The initial uptake of trimethylaluminium after the inhibitor acetic acid (100 Pa; a layer with a one-molecule gap in each cell wherever it stays) on bare Ru(0001) versus amorphous Al2O3 with 7.2 OH per nm² (precursor at 10 Pa) was studied in transition-state theory on optB88-vdW//r2SCAN+rVV10 (no better than guessing on published processes) (remark: r2SCAN+rVV10 missed its lab check on sticking probabilities; first steps on ideal surfaces, not a film's selectivity; one patch of a glass that a learned potential made; the limits are for a further step that takes 1 s or no time; the slab has a lower form; this approach missed its lab check on selectivity; uptake on Al2O3 is rough; uptake on Ru(0001) is rough), where its lower bound on the uptake rate on Ru(0001) relative to that on Al₂O₃ at 250 °C, as log10 equals -2.2, its lower bound on the uptake rate on Ru(0001) relative to that on Al₂O₃ at 350 °C, as log10 equals -1.7, its maximum log10 ratio of uptake rates, Ru(0001) over Al₂O₃, at 250 °C (upper bound) equals -0.8 and its maximum log10 ratio of uptake rates, Ru(0001) over Al₂O₃, at 350 °C (upper bound) equals -0.5.